| Formula | System | Functional | Remark | d(N–C) [Å] | d(N–Hf) [Å] | H···A distance as acceptor A in O–H···A [Å] | Height relative to the topmost heavy atom of the surface before adsorption [Å] |
|---|---|---|---|---|---|---|---|
| α-cristobalite SiO$_{2}$(101) slab with single (Q3) silanols at a coverage of 4.9 nm⁻² | N atom (in C9H17HfN2O3; bonded to 2 C and Hf; accepting an H bond from O; one of 2 alike) of the adsorbed product of the step O-Hf(C5H5)(NMe2)2* + O3 → O-Hf(NMe2)2(C5H5O3)* (earlier: HfCp(NMe2)3 binds at O-H and loses NMe2 as HNMe2), coverage 0.61 per nm² | r2SCAN+rVV10 | the product may have lower forms | 1.46 | 2.05 | 2.00 | 2.2 |